Simulation summary

| Formula | System | Theory | Remark | Out-of-plane zero-field polarization of the structure in the film's middle (counted from the layered hexagonal structure) [μC/cm²] |
|---|---|---|---|---|
| a shorted capacitor of wurtzite Zn0.67Mg0.33O (0001) between Zr-ended ZrB2(0001) electrodes | 8 cation planes thick, ordered alloy with zigzag chains of the rarer cation, AlB2-type ZrB2 strained to fit the film, single domain | r²SCAN+rVV10 | not checked against measurements; an interface reacted; carriers spilled into the film in r2SCAN+rVV10, so barriers and fields reflect a pinned band edge, not the interface | 84.9 |